First-principles data

Q: What does DFT (r2SCAN) give for tetragonal InCu2Hf2 (P4_2/mnm) (remark: the magnetic order is undecided)?
A: The net magnetic moment μ is 0.09 μ_B/atom.

Q: What does r2SCAN+U give for BaVO3 (P1)?
A: The net magnetic moment μ is 0.00 μ_B/atom.

Task: estimate the DFT (r2SCAN) result for Sr2CuGa3 (Fmmm).
Answer: net magnetic moment μ 0.00 μ_B/atom

Task: estimate the r2SCAN+rVV10 result for monoclinic ReHg7Cu16Si8Te24S8 (Cm).
Answer: net magnetic moment μ 0.00 μ_B/atom

Task: estimate the DFT (r2SCAN) result for cubic Al16Pt7Hf6 (Fm-3m).
Answer: net magnetic moment μ 0.00 μ_B/atom

Task: estimate the DFT (PBEsol) result for orthorhombic Ir2Pr2Li (Immm) (remark: 4f moments left out).
Answer: net magnetic moment μ 0.00 μ_B/atom

Q: What does DFT (r2SCAN) give for La3ScAl8 (R3m)?
A: The net magnetic moment μ is 0.00 μ_B/atom.

Q: What does r2SCAN+rVV10 give for In7VAs8S32 (I-4) (remark: the magnetic order is undecided)?
A: The net magnetic moment μ is 0.04 μ_B/atom.

Q: What does rev-vdW-DF2 give for 2H-NbTe2?
A: The net magnetic moment μ is 0.00 μ_B/atom.

Q: What does r2SCAN+rVV10 give for rhombohedral Ga31WSb8As24 (R3m) (remark: the magnetic order is undecided)?
A: The net magnetic moment μ is 0.00 μ_B/atom.

Task: estimate the r2SCAN+rVV10 result for Ag2Te3S (Cc).
Answer: net magnetic moment μ 0.00 μ_B/atom

Q: What does r2SCANh give for triclinic Ca8Ge7AsO24 (P-1)?
A: The net magnetic moment μ is 0.00 μ_B/atom.